DFT results

PET-OMAD-S (machine-learned potential) gives Pt4Zn2InGa (space group #38) a bulk elastic modulus of 177 GPa.

DFT-PBEsol predicts that a (101)-oriented Hf4SiP surface (space group #124) (8.1 Å film) has a density of electronic states g(E) within roughly 0.2 eV on either side of the Fermi level of 0.700 states/eV per atom.